r²SCAN gives MnPd3PtNi3 in P-4m2, tetragonal (remark: doubtful) a density of states within about 0.2 eV of the Fermi level of 0.879 states/eV per atom, a spin polarisation near the Fermi level of -55.99 % and a largest spin moment on one atom of 3.912 μB.

r²SCAN predicts that W5Ir in Cmmm, orthorhombic has a density of states within about 0.2 eV of the Fermi level of 0.944 states/eV per atom.

r²SCAN predicts that Ge5Si4C in Imm2, orthorhombic (+1% (001) biaxial strain, out-of-plane dimension fixed) has a density of states within about 0.2 eV of the Fermi level of 0.056 states/eV per atom, an energy relative to the unstrained cell of 2.488 meV/atom and a mean in-plane stress, positive in tension of 2.143 GPa.

HSE predicts that TaPt5 in C2/m, monoclinic has a density of states within about 0.2 eV of the Fermi level of 0.429 states/eV per atom.